Simulation summary

clean Ru(0001), reaction Ir(MeCp)(chd) → Ir(MeCp)* + chd* (Ir(MeCp)(chd) = (1,3-cyclohexadiene)(methylcyclopentadienyl)iridium), 1.01 nm² cell, gas at 10 Pa
functional: transition-state theory on r²SCAN+rVV10
remark: this method missed its lab check on sticking probabilities; crowded by its periodic images; the adsorbed molecule has a nearly broken bond; the saddle covers only part of the step; with estimated vibrations
lg(A/s⁻¹) for the forward reaction of the adsorbed reactant, T = 250 °C: 14.2
common logarithm of the forward reaction rate coefficient (per second, from the adsorbed state) at 250 °C: -1.5

clean W(110), MoCl5 adsorbed on a full inhibitor layer of (3-aminopropyl)triethoxysilane (bound by APTES → SiC7H18NO2* + C2H5O*; 1.3 per nm²), 1.48 nm² cell, gas at 10 Pa
functional: transition-state theory on rev-vdW-DF2//r²SCAN+rVV10
remark: not checked against measurements; the adsorbed precursor is ionized, so this holds only at about one per cell; the reference layer relaxed to a lower form; with estimated vibrations
base-10 logarithm of the equilibrium fractional coverage of the intact adsorbate at 400 °C, without reactions: 0.0

amorphous HfO2 with 6.7 OH per nm², tetrakis(dimethylamido)hafnium adsorbed on a full inhibitor layer of 1-octanethiol (bound by OctSH + OH* → C8H17S* + H2O; 4.2 per nm²), less one molecule per cell,, 1.19 nm² cell
functional: rev-vdW-DF2//r²SCAN+rVV10
remark: not checked against measurements; one patch of a glass that a learned potential made
molecular ΔE_ads (negative for binding): -0.70 eV

clean Co(0001), dicarbonyl(cyclopentadienyl)cobalt adsorbed on a full inhibitor layer of acetylacetone (enol) (bound by Hacac → C5H7O2* + ½ H2; 2.7 per nm²), 1.47 nm² cell
functional: transition-state theory on optB88-vdW//r²SCAN+rVV10
remark: not checked against measurements; with estimated vibrations
activation energy for molecular desorption from the Arrhenius equation at 250 °C: 0.54 eV
base-10 logarithm of the rate constant for desorption of the intact molecule in s⁻¹ at 150 °C: 10.7
base-10 logarithm of the rate constant for desorption of the intact molecule in s⁻¹ at 250 °C: 11.9
base-10 logarithm of the rate constant for desorption of the intact molecule in s⁻¹ at 350 °C: 12.8

amorphous MoO3 with 4.1 OH/nm² (model of the native oxide on Mo), reaction O-H* + Mo(C6H6)2 → O-Mo(C6H6)(C6H6·H)*, 1.46 nm² cell
functional: optB88-vdW//r²SCAN+rVV10
remark: r2SCAN+rVV10 missed its lab check on barriers; a higher saddle may lie on the way; a lower path may exist; a structure isn't fully relaxed; an unconfirmed saddle; one patch of a glass that a learned potential made
energy barrier with respect to the adsorbed state: 1.33 eV
E_TS relative to the separated reactants: -1.17 eV

clean Cu(110), reaction [C4H9S]* + MoO2Cl2 → Cl* + [C4H9S]MoO2Cl at a full inhibitor layer of butanethiol (bound by BuSH → C4H9S* + ½ H2; 5.6 per nm²), 1.08 nm² cell
functional: optB88-vdW//r²SCAN+rVV10
remark: not checked against measurements; a lower path may exist; the top may be a constrained point on the way into the layer
E_TS relative to the separated reactants: 2.18 eV

bare TiN(100), reaction RuCpEt(CO)2 → Ru(C5H5)(CO)2* + Et* (RuCpEt(CO)2 = dicarbonyl(cyclopentadienyl)(ethyl)ruthenium) at a full inhibitor layer of acetylacetone (enol) (bound by Hacac → C5H7O2* + ½ H2; 3.4 per nm²), 1.78 nm² cell, gas at 10 Pa
functional: transition-state theory on rev-vdW-DF2//r²SCAN+rVV10
remark: not checked against measurements; from a constrained structure, not a true saddle; its electronic state is in doubt; the final products' energy is unknown; with estimated vibrations
log10 of net reaction events per site per second at 150 °C, disregarding competing reactions: -56.7
log10 of net reaction events per site per second at 250 °C, disregarding competing reactions: -45.9
log10 of net reaction events per site per second at 350 °C, disregarding competing reactions: -38.6

clean Mo(110), full inhibitor layer of iodoethane (bound by EtI → C2H5* + I*), 1.54 nm² cell, 2.6 molecules per nm²
functional: rev-vdW-DF2//r²SCAN+rVV10
remark: r2SCAN+rVV10 missed its lab check on layers' densities and losses
mean ΔE_rxn per molecule: -3.35 eV

amorphous Al2O3 with 7.2 OH/nm², reaction O-H* + MoO2(acac)2 → O-MoO2(acac)* + Hacac (MoO2(acac)2 = bis(acetylacetonato)dioxomolybdenum) at a full inhibitor layer of (dimethylamino)trimethylsilane (bound by SiMe3(NMe2) + H* → SiC3H9* + C2H7N; 2.7 per nm²), less one molecule per cell,, 1.11 nm² cell, gas at 10 Pa
functional: transition-state theory on ωB97M-V//r²SCAN+rVV10
remark: not checked against measurements; crowded by its periodic images; one patch of a glass that a learned potential made; the slab has a lower form; with estimated vibrations
log10 of net reaction events per site per second at 150 °C, disregarding competing reactions: 1.1
log10 of net reaction events per site per second at 250 °C, disregarding competing reactions: 1.9
log10 of net reaction events per site per second at 350 °C, disregarding competing reactions: 1.0

native oxide of tungsten, modeled as amorphous WO3 with 4.1 OH per nm², reaction O-H* + MoO2Cl2 → O-MoO2Cl* + HCl at a full inhibitor layer of 3-hexyne (bound by hexyne + H* → C6H11*; 2.7 per nm²), less one molecule per cell,, 1.46 nm² cell
functional: optB88-vdW//r²SCAN+rVV10
remark: not checked against measurements; one patch of a glass that a learned potential made
ΔE, separated reactants → adsorbed products: -0.27 eV
reaction energy including product desorption, relative to the separated reactants: 0.12 eV

native cobalt oxide, modelled as wurtzite CoO(0001) with 5.7 bridging OH/nm², tricarbonyl(trimethylenemethane)ruthenium adsorbed on a full inhibitor layer of (dimethylamino)trimethylsilane (bound by SiMe3(NMe2) + H* → SiC3H9* + C2H7N; 2.8 per nm²), less one molecule per cell,, 1.40 nm² cell, gas at 10 Pa
functional: transition-state theory on r²SCAN+rVV10
remark: not checked against measurements; with estimated vibrations
base-10 logarithm of the equilibrium fractional coverage of the intact adsorbate at 250 °C, without reactions: -6.4

H/Ge(100)-(2×1) at one H per dimer atom, tricarbonyl(trimethylenemethane)ruthenium adsorbed, 1.28 nm² cell
functional: r²SCAN+rVV10
change in the surface-normal dipole moment per cell on adsorption, positive if its positive end is on the vacuum side: 0.29 e Å
zero-point correction to the adsorption energy, ΔE_ZPE: 0.01 eV
harmonic ΔS of adsorption at 250 °C and 1 bar: -171 J/(mol K)

disordered RuO2 adlayer on Ru(0001) with surface OH coverage of 3.8 per nm² (model of native RuOx on Ru), reaction CoCp2 → C10H9Co* + H* (by C-H scission, and then H2O leaves to the gas, taking the surface's OH with it; CoCp2 = bis(cyclopentadienyl)cobalt), 1.57 nm² cell
functional: r²SCAN+rVV10
remark: not checked against measurements; one patch of a glass that a learned potential made
ΔE, separated reactants → adsorbed products: -1.54 eV
reaction energy including product desorption, relative to the separated reactants: -1.26 eV
gaseous product desorption energy: 0.28 eV

amorphous SiO2 with 4.1 OH/nm², reaction O-H* + ZrCp(NMe2)3 → O-Zr(C5H5)(NMe2)2* + HNMe2 (ZrCp(NMe2)3 = (cyclopentadienyl)tris(dimethylamido)zirconium) at a full inhibitor layer of (dimethylamino)trimethylsilane (bound by SiMe3(NMe2) + H* → SiC3H9* + C2H7N; 2.8 per nm²), less one molecule per cell,, 1.45 nm² cell
functional: r²SCAN+rVV10
remark: not checked against measurements; one patch of a glass that a learned potential made; the slab has a lower form
ΔE, separated reactants → adsorbed products: -1.12 eV

hydroxylated wurtzite ZnO(0001) (5.6 bridging OH/nm²), reaction HfCl4 → HfCl3* + Cl* at a full inhibitor layer of butanethiol (bound by BuSH + OH* → C4H9S* + H2O; 5.5 per nm²), less one molecule per cell,, 1.44 nm² cell, gas at 10 Pa
functional: transition-state theory on HSE06-D3(BJ)//r²SCAN+rVV10
remark: not checked against measurements; from a constrained structure, not a true saddle; in the adsorbed product the ligand only bridges to the surface; other bonds change too; the polar slab has an unscreened field; the top may be a constrained point on the way into the layer; the top of the way in, as none of the reaction's own was located; with estimated vibrations
log10 of net reaction events per site per second at 150 °C, disregarding competing reactions: -2.8
log10 of net reaction events per site per second at 250 °C, disregarding competing reactions: -2.5
log10 of net reaction events per site per second at 350 °C, disregarding competing reactions: -2.2

β-Si3N4(0001) with 6.0 Si-H and 6.0 NH per nm², tricarbonyl(trimethylenemethane)ruthenium adsorbed, 1.50 nm² cell
functional: r²SCAN+rVV10
remark: not checked against measurements
molecular ΔE_ads (negative for binding): -0.53 eV

bare cubic TaN(100), distorted, full inhibitor layer of ethanol (bound by EtOH → C2H5O* + ½ H2), 1.54 nm² cell, 7.8 molecules per nm²
functional: r²SCAN+rVV10
remark: its electronic state is in doubt
work function: 3.05 eV

bare NiSi(010) slab cut from the Pnma cell with b as its shortest edge, reaction [C6H5N]H* + Hf(NMe2)4 → [C6H5N]Hf(NMe2)3* + HNMe2 (Hf(NMe2)4 = tetrakis(dimethylamido)hafnium) at a full inhibitor layer of aniline (bound by aniline → C6H6N* + H*; 2.7 per nm²), 1.13 nm² cell
functional: rev-vdW-DF2//r²SCAN+rVV10
remark: not checked against measurements; an unconfirmed saddle; other bonds change too; the slab has a lower form
E_TS relative to the separated reactants: 0.44 eV
energy barrier with respect to the adsorbed state: 1.37 eV

amorphous TiO2 with 4.1 OH per nm², carrying the product of O-H* + Mo(NMe2)4 → O-Mo(NMe2)3* + HNMe2, reaction Mo(NMe2)3* + H2 → MoH(NMe2)2* + HNMe2, 1.46 nm² cell
functional: r²SCAN+rVV10
remark: not checked against measurements; one patch of a glass that a learned potential made; the precursor's own reaction is doubtful
ΔE, separated reactants → adsorbed products: -0.10 eV
ΔE_rxn (separated reactants → separated products, surface annealed): 0.98 eV

pristine (100) surface of TiC, reaction Hf(NMe2)4 → C8H23HfN4* + H* (by C-H scission; Hf(NMe2)4 = tetrakis(dimethylamido)hafnium), 1.21 nm² cell
functional: rev-vdW-DF2//r²SCAN+rVV10
remark: not checked against measurements
ΔE, separated reactants → adsorbed products: -1.63 eV